DFT results

Calculations on amorphous La35Sc26Ti23Zr16 oxide with r2SCAN+rVV10 (remark: a learned potential made the glass; this method failed its lab check; its conductivities tend to be low) yield an AF thermal conductivity at 600 K of 1.00 W/mK.
Calculations on Si₄₂S₅₈ glass with r2SCAN+rVV10 (remark: a learned potential made the glass; this method failed its lab check; its conductivities tend to be low) yield an AF thermal conductivity at 600 K of 0.294 W/mK.
Calculations on 29Al₂O₃–42.6SrO–28.4HfO₂ glass (mol%) with r2SCAN+rVV10 (remark: a learned potential made the glass; this method failed its lab check; its conductivities tend to be low) yield an AF thermal conductivity at 600 K of 0.822 W/mK.
With r2SCAN+rVV10, we obtain for amorphous Sn68Zn23Hf9 oxide (remark: a learned potential made the glass; this method failed its lab check; its conductivities tend to be low) an AF thermal conductivity at 100 K of 0.423 W/mK, an AF thermal conductivity at 150 K of 0.568 W/mK, an AF thermal conductivity at 200 K of 0.670 W/mK, an AF thermal conductivity at 250 K of 0.743 W/mK, an AF thermal conductivity at 400 K of 0.858 W/mK and an AF thermal conductivity at 500 K of 0.893 W/mK.
Calculations on 93Ta₂O₅–7Lu₂O₃ glass (mol%) with r2SCAN+rVV10 (remark: a learned potential made the glass; this method failed its lab check; its conductivities tend to be low) yield an AF thermal conductivity at 600 K of 0.792 W/mK.
With r2SCAN+rVV10, we obtain for 69ZnO–8.6Ga₂O₃–16.1SnO₂–6.3In₂O₃ glass (mol%) (remark: a learned potential made the glass; this method failed its lab check; its conductivities tend to be low) an AF thermal conductivity at 600 K of 0.921 W/mK.
Calculations on 23.5In₂O₃–43.2SnO₂–33.3ZnO glass (mol%) with r2SCAN+rVV10 (remark: a learned potential made the glass; this method failed its lab check; its conductivities tend to be low) yield an AF thermal conductivity at 100 K of 0.451 W/mK, an AF thermal conductivity at 150 K of 0.593 W/mK, an AF thermal conductivity at 200 K of 0.691 W/mK, an AF thermal conductivity at 250 K of 0.759 W/mK, an AF thermal conductivity at 400 K of 0.862 W/mK and an AF thermal conductivity at 500 K of 0.893 W/mK.
With r2SCAN+rVV10, we obtain for 50HfO₂–31ZrO₂–19SiO₂ glass (mol%) (remark: a learned potential made the glass; this method failed its lab check; its conductivities tend to be low) an AF thermal conductivity at 100 K of 0.385 W/mK, an AF thermal conductivity at 150 K of 0.541 W/mK, an AF thermal conductivity at 200 K of 0.658 W/mK, an AF thermal conductivity at 250 K of 0.743 W/mK, an AF thermal conductivity at 400 K of 0.881 W/mK and an AF thermal conductivity at 500 K of 0.925 W/mK.
Calculations on amorphous Sb50As17Se33 with r2SCAN+rVV10 (remark: a learned potential made the glass; this method failed its lab check; its conductivities tend to be low) yield an AF thermal conductivity at 100 K of 0.164 W/mK, an AF thermal conductivity at 150 K of 0.173 W/mK, an AF thermal conductivity at 200 K of 0.177 W/mK, an AF thermal conductivity at 250 K of 0.179 W/mK, an AF thermal conductivity at 400 K of 0.181 W/mK and an AF thermal conductivity at 500 K of 0.181 W/mK.
Calculations on amorphous Ge44Sb24Se32 with r2SCAN+rVV10 (remark: a learned potential made the glass; this method failed its lab check; its conductivities tend to be low) yield an AF thermal conductivity at 600 K of 0.195 W/mK.
Calculations on amorphous Si87Al13 oxynitride with 87% N with r2SCAN+rVV10 (remark: a learned potential made the glass; this method failed its lab check; its conductivities tend to be low) yield an AF thermal conductivity at 100 K of 0.502 W/mK, an AF thermal conductivity at 150 K of 0.827 W/mK, an AF thermal conductivity at 200 K of 1.08 W/mK, an AF thermal conductivity at 250 K of 1.28 W/mK, an AF thermal conductivity at 400 K of 1.62 W/mK and an AF thermal conductivity at 500 K of 1.74 W/mK.
With r2SCAN+rVV10, we obtain for amorphous Al53Si34Y13 oxide (remark: a learned potential made the glass; this method failed its lab check; its conductivities tend to be low) an AF thermal conductivity at 100 K of 0.447 W/mK, an AF thermal conductivity at 150 K of 0.658 W/mK, an AF thermal conductivity at 200 K of 0.812 W/mK, an AF thermal conductivity at 250 K of 0.926 W/mK, an AF thermal conductivity at 400 K of 1.12 W/mK and an AF thermal conductivity at 500 K of 1.18 W/mK.
Calculations on Ge₃₅Se₄₈Te₁₇ glass with r2SCAN+rVV10 (remark: a learned potential made the glass; this method failed its lab check; its conductivities tend to be low) yield an AF thermal conductivity at 600 K of 0.154 W/mK.
Calculations on 54.6In₂O₃–30.6Al₂O₃–14.8SiO₂ glass (mol%) with r2SCAN+rVV10 (remark: a learned potential made the glass; this method failed its lab check; its conductivities tend to be low) yield an AF thermal conductivity at 100 K of 0.394 W/mK, an AF thermal conductivity at 150 K of 0.537 W/mK, an AF thermal conductivity at 200 K of 0.640 W/mK, an AF thermal conductivity at 250 K of 0.713 W/mK, an AF thermal conductivity at 400 K of 0.829 W/mK and an AF thermal conductivity at 500 K of 0.866 W/mK.
With r2SCAN+rVV10, we obtain for 71TiO₂–29Bi₂O₃ glass (mol%) (remark: a learned potential made the glass; this method failed its lab check; its conductivities tend to be low) an AF thermal conductivity at 600 K of 0.884 W/mK.
Calculations on N₅₄Si₄₆ glass (2.994 g/cm3) with r2SCAN+rVV10 (remark: a learned potential made the glass; this method failed its lab check; its conductivities tend to be low) yield an AF thermal conductivity at 100 K of 0.527 W/mK, an AF thermal conductivity at 150 K of 0.861 W/mK, an AF thermal conductivity at 200 K of 1.12 W/mK, an AF thermal conductivity at 250 K of 1.30 W/mK, an AF thermal conductivity at 400 K of 1.63 W/mK and an AF thermal conductivity at 500 K of 1.74 W/mK.
Calculations on amorphous Zr57Sc35Sr8 oxide with r2SCAN+rVV10 (remark: a learned potential made the glass; this method failed its lab check; its conductivities tend to be low) yield an AF thermal conductivity at 600 K of 1.17 W/mK.
With r2SCAN+rVV10, we obtain for Ge₃₈As₃₁Te₃₁ glass (remark: a learned potential made the glass; this method failed its lab check; its conductivities tend to be low) an AF thermal conductivity at 100 K of 0.155 W/mK, an AF thermal conductivity at 150 K of 0.165 W/mK, an AF thermal conductivity at 200 K of 0.168 W/mK, an AF thermal conductivity at 250 K of 0.170 W/mK, an AF thermal conductivity at 400 K of 0.172 W/mK and an AF thermal conductivity at 500 K of 0.173 W/mK.
With r2SCAN+rVV10, we obtain for 88.9SnO₂–11.1Ga₂O₃ glass (mol%) (remark: a learned potential made the glass; this method failed its lab check; its conductivities tend to be low) an AF thermal conductivity at 100 K of 0.444 W/mK, an AF thermal conductivity at 150 K of 0.603 W/mK, an AF thermal conductivity at 200 K of 0.715 W/mK, an AF thermal conductivity at 250 K of 0.794 W/mK, an AF thermal conductivity at 400 K of 0.920 W/mK and an AF thermal conductivity at 500 K of 0.958 W/mK.
Calculations on Sb₃₃Se₃₆Te₃₁ glass with r2SCAN+rVV10 (remark: a learned potential made the glass; this method failed its lab check; its conductivities tend to be low) yield an AF thermal conductivity at 100 K of 0.158 W/mK, an AF thermal conductivity at 150 K of 0.166 W/mK, an AF thermal conductivity at 200 K of 0.169 W/mK, an AF thermal conductivity at 250 K of 0.170 W/mK, an AF thermal conductivity at 400 K of 0.172 W/mK and an AF thermal conductivity at 500 K of 0.172 W/mK.
With r2SCAN+rVV10, we obtain for C glass (2.8 g/cm3) (remark: a learned potential made the glass; this method failed its lab check; its conductivities tend to be low) an AF thermal conductivity at 600 K of 3.13 W/mK.
With r2SCAN+rVV10, we obtain for Ge₃₅As₂₈Se₃₇ glass (remark: a learned potential made the glass; this method failed its lab check; its conductivities tend to be low) an AF thermal conductivity at 600 K of 0.184 W/mK.
With r2SCAN+rVV10, we obtain for Ge₄₉Te₂₉Se₂₂ glass (remark: a learned potential made the glass; this method failed its lab check; its conductivities tend to be low) an AF thermal conductivity at 600 K of 0.180 W/mK.
Calculations on 50.6SiO₂–20.5Al₂O₃–28.9MgO glass (mol%) with r2SCAN+rVV10 (remark: a learned potential made the glass; this method failed its lab check; its conductivities tend to be low) yield an AF thermal conductivity at 100 K of 0.496 W/mK, an AF thermal conductivity at 150 K of 0.725 W/mK, an AF thermal conductivity at 200 K of 0.886 W/mK, an AF thermal conductivity at 250 K of 1.00 W/mK, an AF thermal conductivity at 400 K of 1.20 W/mK and an AF thermal conductivity at 500 K of 1.26 W/mK.
With r2SCAN+rVV10, we obtain for Al₀.₉₄Zr₀.₀₆O₁.₂₇N₀.₁₇₃ glass (remark: a learned potential made the glass; this method failed its lab check; its conductivities tend to be low) an AF thermal conductivity at 600 K of 1.79 W/mK.
With r2SCAN+rVV10, we obtain for amorphous Ti51Nb35Ta14 oxide (remark: a learned potential made the glass; this method failed its lab check; its conductivities tend to be low) an AF thermal conductivity at 600 K of 1.06 W/mK.
With r2SCAN+rVV10, we obtain for 82.4HfO₂–17.6Ta₂O₅ glass (mol%) (remark: a learned potential made the glass; this method failed its lab check; its conductivities tend to be low) an AF thermal conductivity at 100 K of 0.394 W/mK, an AF thermal conductivity at 150 K of 0.540 W/mK, an AF thermal conductivity at 200 K of 0.652 W/mK, an AF thermal conductivity at 250 K of 0.735 W/mK, an AF thermal conductivity at 400 K of 0.874 W/mK and an AF thermal conductivity at 500 K of 0.919 W/mK.
Calculations on 76.3ZnO–20.6WO₃–3.1In₂O₃ glass (mol%) with r2SCAN+rVV10 (remark: a learned potential made the glass; this method failed its lab check; its conductivities tend to be low) yield an AF thermal conductivity at 600 K of 0.660 W/mK.
With r2SCAN+rVV10, we obtain for As₂₄Sb₇Se₆₉ glass (remark: a learned potential made the glass; this method failed its lab check; its conductivities tend to be low) an AF thermal conductivity at 600 K of 0.143 W/mK.
With r2SCAN+rVV10, we obtain for C₈₉Si₁₁ glass (3.115 g/cm3) (remark: a learned potential made the glass; this method failed its lab check; its conductivities tend to be low) an AF thermal conductivity at 600 K of 2.46 W/mK.
With r2SCAN+rVV10, we obtain for 64.2SnO₂–16.7Ga₂O₃–6.8In₂O₃–12.3ZnO glass (mol%) (remark: a learned potential made the glass; this method failed its lab check; its conductivities tend to be low) an AF thermal conductivity at 100 K of 0.441 W/mK, an AF thermal conductivity at 150 K of 0.589 W/mK, an AF thermal conductivity at 200 K of 0.691 W/mK, an AF thermal conductivity at 250 K of 0.763 W/mK, an AF thermal conductivity at 400 K of 0.877 W/mK and an AF thermal conductivity at 500 K of 0.911 W/mK.
With r2SCAN+rVV10, we obtain for 65HfO₂–25PbO–10SiO₂ glass (mol%) (remark: a learned potential made the glass; this method failed its lab check; its conductivities tend to be low) an AF thermal conductivity at 100 K of 0.306 W/mK, an AF thermal conductivity at 150 K of 0.415 W/mK, an AF thermal conductivity at 200 K of 0.499 W/mK, an AF thermal conductivity at 250 K of 0.559 W/mK, an AF thermal conductivity at 400 K of 0.656 W/mK and an AF thermal conductivity at 500 K of 0.686 W/mK.